Simulation summary

r2SCAN+U gives Cs2NiCrCl6 (C2/m) a calculated E_gap of 1.22 eV.
r²SCAN gives the potassium sodium niobium oxide KNa5Nb2O8 (Pm) a heat of formation of -2.38 eV/atom.